Calculated properties

Compound & Space group & Case & Theory & Remark & Result \\
\hline
amorphous La$_2$Si$_2$O$_7$ & - & Cu interstitial ($\mathrm{Cu_{i}}$), average over sites & HSE06 & this method failed its lab check; a learned potential made the glass & transition level above valence band (+1/-1) 4.47 eV; transition level below conduction band (+1/-1) 1.36 eV \\
SrYF5 & C2/c & O on F's site, site 4e at 0 0.88 0.25 & r2SCAN with HSE06 band edges & - & transition level above valence band (+3/+2) 0.80 eV \\
La$_2$Zr$_2$O$_7$ (lanthanum zirconium oxide) & C2/m & Nb-for-Zr substitution ($\mathrm{Nb_{Zr}}$) & r2SCAN with HSE06 band edges & - & transition level above valence band (+1/0) 4.74 eV; transition level below conduction band (+1/0) 0.90 eV; transition level below conduction band (0/-1) 0.31 eV \\
orthorhombic ruthenium ditelluride & - & I-for-Te substitution ($\mathrm{I_{Te}}$) & HSE06 & - & transition level above valence band (+1/0) 0.55 eV; transition level below conduction band (+1/0) 0.53 eV; transition level above valence band (0/-1) 0.94 eV; transition level below conduction band (0/-1) 0.14 eV \\
rhombohedral lanthanum aluminum oxide & - & aluminum–oxygen divacancy ($\mathrm{V_{Al}}$–$\mathrm{V_{O}}$) & PBE0 & the host may rearrange around v_Al–v_O(+3); the host may rearrange around v_Al–v_O(+2); a level of v_Al–v_O may be missing & transition level above valence band (+3/+2) 0.85 eV \\
Ga$_2$SbAs & I-42d & O-for-Sb substitution ($\mathrm{O_{Sb}}$) & HSE06 & - & transition level above valence band (+1/-1) 0.32 eV; transition level below conduction band (+1/-1) 0.75 eV \\
CdZn$_3$Se$_4$ & P-43m & Cd monovacancy ($\mathrm{V_{Cd}}$) & HSE06 & further charges may be stable & transition level above valence band (+2/0) 0.40 eV \\
BaLa$_2$O$_4$ & Fd-3m & vanadium-for-La substitution & HSE06 & further charges may be stable & transition level above valence band (-1/-2) 4.75 eV; transition level below conduction band (-1/-2) 0.09 eV; transition level above valence band (-2/-3) 4.83 eV; transition level below conduction band (-2/-3) 0.01 eV \\